Simulation summary

With r2SCAN, we obtain for AuBeS3Sc (P-3m1, no. 164) a magnetization M of 0.00 μB per atom.